According to PBE, AuAg (R-3m, rhombohedral) (starting from the CuPt-type structure) has an electronic density of states near the Fermi level (within about 0.2 eV) of 0.280 states/eV per atom, a mean Fermi velocity ⟨v_F⟩ of 13.37 10⁵ m/s and a relative energy vs. the R-3m polymorph of -16.84 meV per atom.